First-principles data

Within r2SCAN, Ba₃Ru₂TaO₉ (P6₃/mmc) is found to have a logarithmic volume derivative of the magnetic moment of 0.08 and a bulk modulus B of 153 GPa.
Within r2SCAN, LaTiNbGe2 (I-4m2) is found to have a logarithmic volume derivative of the magnetic moment of 1.37 and a bulk modulus B of 104 GPa.
γ-nickel was studied in r2SCAN, where its logarithmic volume derivative of the magnetic moment equals 0.66 and its bulk modulus B equals 220 GPa. In the lab, Ni (Fm-3m) shows a bulk modulus of 176 GPa (polycrystal, annealed, commercial purity).
SrLa₂In₂ (P4/mbm) was studied in r2SCAN, where its logarithmic volume derivative of the magnetic moment equals -0.15 and its bulk modulus B equals 39.9 GPa.
Gd3In5 (Cmcm) was studied in r2SCAN, where its logarithmic volume derivative of the magnetic moment equals 0.03 and its bulk modulus B equals 60.6 GPa.
europium molybdate (Eu₂Mo₃O₁₂) (C2/c) was studied in r2SCAN, where its logarithmic volume derivative of the magnetic moment equals 0.11 and its bulk modulus B equals 62.4 GPa.
C₄H₈CuN₂O₆ (P2₁/c) was studied in r2SCAN+rVV10, where its logarithmic volume derivative of the magnetic moment equals -0.03 and its bulk modulus B equals 17.0 GPa.
Within r2SCAN, La₂YIr (Pnma) is found to have a logarithmic volume derivative of the magnetic moment of 3.11 and a bulk modulus B of 41.7 GPa.
PtCrSe₄ (C2/m) was studied in r2SCAN+rVV10, where its logarithmic volume derivative of the magnetic moment equals 0.34 and its bulk modulus B equals 49.5 GPa.
Within r2SCAN, Y₁₀Al₃Bi₃ (P-62m) is found to have a logarithmic volume derivative of the magnetic moment of 7.54 and a bulk modulus B of 60.5 GPa.
CuZn₂WO₆ (P1) was studied in r2SCAN, where its logarithmic volume derivative of the magnetic moment equals 0.37 and its bulk modulus B equals 75.6 GPa.
Within r2SCAN, Ag₂Ir₃O₈ (C2/m) is found to have a logarithmic volume derivative of the magnetic moment of 5.91 and a bulk modulus B of 50.3 GPa.
Within r2SCAN, LaFeIrSi2 (I-4m2) is found to have a logarithmic volume derivative of the magnetic moment of 4.34 and a bulk modulus B of 114 GPa.
Within r2SCAN, Mn₃Fe₅ (Pmm2) is found to have a logarithmic volume derivative of the magnetic moment of 0.88 and a bulk modulus B of 111 GPa.
Within r2SCAN+rVV10, NiPtBi (P-3m1) is found to have a logarithmic volume derivative of the magnetic moment of 0.85 and a bulk modulus B of 62.1 GPa.
Sc₆IrSn₂ (P-62m) was studied in r2SCAN, where its logarithmic volume derivative of the magnetic moment equals -1.50 and its bulk modulus B equals 79.5 GPa.